[r2SCAN+rVV10] LaPTe (space group Pnma, orthorhombic): volume = 27.3 Å³ per atom
[r2SCAN] Pd7AgAs2 (space group I4/mmm): states at the Fermi level per eV per atom of its element (Pd 4d) = 0.33, states at the Fermi level per eV per atom of its element (Ag 4d) = 0.11, states at the Fermi level per eV per atom of its element (As 4s) = 0.064, states at the Fermi level per eV per atom of its element (As 4p) = 0.56